Task: estimate the r²SCAN result for MoRu2 (P63/mmc).
Answer: states at the Fermi level 1.11 per eV per atom

Task: estimate the r²SCAN result for palladium indium telluride (Pd₈InTe₂) (C2/m).
Answer: states at the Fermi level 0.37 per eV per atom

Task: estimate the r²SCAN result for the Y-Mg-Au compound YMg₅Au₆ (P2/m).
Answer: states at the Fermi level 0.32 per eV per atom

Q: What does r²SCAN give for the Sc-Pt-In compound Sc₂PtIn (P4/mmm)?
A: The states at the Fermi level is 0.69 per eV per atom.

Q: What does r²SCAN give for CuCo5Se8 (F-43m)?
A: The states at the Fermi level is 0.26 per eV per atom.

Q: What does r²SCAN give for the Sc-Ni-Pd-Zn compound ScNiPdZn (F4̄3m)?
A: The states at the Fermi level is 0.63 per eV per atom.

Q: What does r²SCAN give for the Mn-Pd-Ag compound MnPd₃Ag (P2₁/m)?
A: The states at the Fermi level is 0.33 per eV per atom.

Q: What does r2SCAN+rVV10 give for Pb2Sn3Se6 (C2/m)?
A: The states at the Fermi level is 0.15 per eV per atom.

Task: estimate the r²SCAN result for Fe3Co (Cmme).
Answer: states at the Fermi level 0.60 per eV per atom

Q: What does r²SCAN give for gold rhodium selenide (AuRhSe₄) (C2/m)?
A: The states at the Fermi level is 0.10 per eV per atom.

Task: estimate the r²SCAN result for Ti4Pt2Ga5 (P2/m).
Answer: states at the Fermi level 0.33 per eV per atom

Task: estimate the r²SCAN result for YMn3Si2 (C2/m).
Answer: states at the Fermi level 0.68 per eV per atom

Q: What does r²SCAN give for Pd2CuSn (P4/mmm)?
A: The states at the Fermi level is 0.36 per eV per atom.

Task: estimate the r²SCAN result for LaZn3Ga2 (C2/m).
Answer: states at the Fermi level 0.22 per eV per atom

Q: What does r²SCAN give for Y2IrPt3Ge4 (P-4m2)?
A: The states at the Fermi level is 0.44 per eV per atom.

Q: What does r²SCAN give for SmIrSi3 (I4mm)?
A: The states at the Fermi level is 0.26 per eV per atom.

Q: What does r²SCAN give for the Sc-Ir-Pt-In compound ScIrPtIn (I4̄m2)?
A: The states at the Fermi level is 0.24 per eV per atom.

Q: What does r²SCAN give for Ba2Zn3Ga (Cm)?
A: The states at the Fermi level is 0.45 per eV per atom.

Task: estimate the r²SCAN result for the Pt-Ag-Sn compound Pt₉AgSn₂ (P4/mmm).
Answer: states at the Fermi level 0.80 per eV per atom

Q: What does r²SCAN give for the Sc-Pd-Ga compound Sc₄PdGa₃ (Pmm2)?
A: The states at the Fermi level is 0.60 per eV per atom.

Q: What does r2SCAN+rVV10 give for lanthanum magnesium antimonide (LaMg₂Sb₂) (I4/mmm)?
A: The states at the Fermi level is 0.33 per eV per atom.

Q: What does r²SCAN give for the Co-Ta-Al compound Co₂TaAl (P4/mmm)?
A: The states at the Fermi level is 0.36 per eV per atom.

Task: estimate the r²SCAN result for the Ba-Zn-Al compound BaZn₉Al₂ (I4₁/amd).
Answer: states at the Fermi level 0.29 per eV per atom

Q: What does r²SCAN give for the Ir-In-Sn compound Ir₃In₂Sn₂ (C2/m)?
A: The states at the Fermi level is 0.61 per eV per atom.